First-principles data

TiNb3Ru8Al4 (R-3m) by DFT (PBEsol) -> a-axis lattice constant 4.314 Å, c-axis lattice parameter 42.23 Å, mass per unit volume 9.096 g cm⁻³, average nearest-neighbor distance ⟨d_NN⟩ 2.620 Å, shortest Ru–neighbor distance in the first coordination shell 2.589 Å, longest Ru–neighbour distance in the first coordination sphere 2.683 Å
Al2SeS (P-6m2) by PBE+D3(BJ) -> a-axis lattice constant 3.636 Å, c-axis lattice parameter 15.99 Å, mass per unit volume 2.994 g cm⁻³, average nearest-neighbor distance ⟨d_NN⟩ 2.382 Å, shortest Se–neighbor distance in the first coordination shell 2.427 Å, longest Se–neighbour distance in the first coordination sphere 2.427 Å
Co2Cs3F9Mg (No. 194) by PBE+U -> a-axis lattice constant 6.151 Å, c-axis lattice parameter 14.85 Å
AsGa2Sb (No. 156), ordered P3m1 structure with 50% unlike-atom pairs by DFT (PBEsol) -> a-axis lattice constant 4.154 Å, c-axis lattice parameter 13.70 Å, mass per unit volume 5.453 g cm⁻³, average nearest-neighbor distance ⟨d_NN⟩ 2.507 Å